1. a free-standing (010) film of 6 cation layers cut from polar orthorhombic (Pca21) HfO2, polar axis c, with 2 NH3 taken up on each face per 26 Å² cell: HSE06 on r2SCAN+rVV10 geometries (remark: not checked against measurements) E_surf (mean of both faces, relative to the crystal and free NH3 at 0 K) 0.61 J m⁻², E − E_ref (ref.: bulk monoclinic P21/c with isolated NH₃ at 0 K) 239.7 meV per cation
2. reaction TiCpCl3* → TiCl3* + (Cp)* on Al-terminated γ-TiAl(110) precovered with 7.3 CH3 per nm², lateral cell area: 1.37 nm²: RPBE//rev-vdW-DF2 (remark: the saddle has no imaginary mode on a rigid slab; the surface itself rearranges; may include the slab's own magnetism; the program warned about an electronic state; counts from the reactant's rearranged layer; a lower path may have been missed; DFT didn't follow the whole path) transition-state energy referenced to the vapour-phase reactant 2.42 eV
3. bare β-Ga2O3(010), Cl atom (in Cl3Ti; bonded to Ti) of the adsorbed product of the step TiCl4 → TiCl3* + Cl*, coverage 0.73 per nm²: r2SCAN ΔSCF on r2SCAN+rVV10 geometries (remark: not checked against measurements; the surface is metastable, as it has a lower form; the product may have lower forms) Cl 2p3/2 BE shift (reference: Cl attached to Ti in TiCl₄ vapor) -1.00 eV, Cl 2p3/2 BE shift, initial-state part (reference: Cl bonded to Ti in gas-phase TiCl₄) 0.05 eV, final-state term of ΔBE(Cl 2p3/2) vs. gas-phase TiCl₄ (reference Cl bonded to Ti) -1.05 eV
4. Pd_Ir defect 4.4 Å beneath the Al/Ir-terminated (110) surface of IrAl: RPBE on rescaled rev-vdW-DF2 geometries (remark: the same calculation in rev-vdW-DF2 missed its lab check on pure metals) Pd_Ir defect formation energy with chemical potentials from solid Pd and solid Ir 0.41 eV